DFT results

We ran r2SCAN molecular dynamics on the recoil ejection of SiF from the surface of initially bare β-Si3N4(10-10), then modified (added HF: 0.8 per nm²) (SiF launched as a whole with 15.37 eV along the outward normal, its Si having 3 bonds to surface N and lying 1.58 Å below the outermost atom, 1.32 nm² surface cell, T = 0 K, single trajectory) and found that its upward displacement of the SiF after 96.31 fs is 3.53 Å.